Calculations on CaZrO₃ (calcium zirconium oxide) [R3c, rhombohedral] with r2SCAN yield a magnetization M of 0.00 μ_B/atom.

With r2SCAN, we obtain for SnZn₂GeAs₄ [I-4, tetragonal] a magnetization M of 0.00 μ_B/atom.

With r2SCAN+U+rVV10, we obtain for pyrochroite Mn(OH)2 [P-3m1] a magnetization M of 0.00 μ_B/atom.

With HSE06, we obtain for gallium bismuth arsenide (Ga₈BiAs₇) [F-43m, cubic] a magnetization M of 0.00 μ_B/atom.

Calculations on In₃SbSe₂ [Immm, orthorhombic] with r2SCAN yield a magnetization M of 0.00 μ_B/atom.

With r2SCAN, we obtain for calcite (calcium carbonate) a magnetization M of 0.00 μ_B/atom.

Calculations on strontium calcium beryllium oxide (Sr₉Ca₁₇BeO₂₇) [R3m, rhombohedral] with r2SCAN yield a magnetization M of 0.00 μ_B/atom.

Calculations on the La-Ag-Sn compound LaAg₃Sn₂ [P6/mmm, hexagonal] with r2SCAN+rVV10 yield a magnetization M of 0.00 μ_B/atom.

Calculations on V₅SiC₂ [I4/mcm, tetragonal] with LDA yield a magnetization M of 0.00 μ_B/atom.

Calculations on Mo₁₅Y₁₆SbO₄₈ [P-1, triclinic] with r2SCAN+U yield a magnetization M of 0.04 μ_B/atom.

With r2SCAN+rVV10, we obtain for LiScTeSe [P3m1] a magnetization M of 0.00 μ_B/atom.

Calculations on calcium zinc hafnium oxide (Ca₇ZnHf₁₂O₃₂) [Cm, monoclinic] with r2SCAN yield a magnetization M of 0.00 μ_B/atom.